Simulation summary

With PET-OMat-S (machine-learned potential), we obtain for a (010)-oriented surface of InSe (space group Pnnm, orthorhombic) (16.6 Å thin film) an E_surf of 0.54 J m⁻².
Calculations on Mg2CdCuZn4O8 (space group Pm, monoclinic) with DFT-LDA (remark: doubtful) yield an average DOS within approximately ±0.4 eV of the Fermi level of 0.208 states/eV per atom and a degree of spin polarisation around EF of -50.28 %.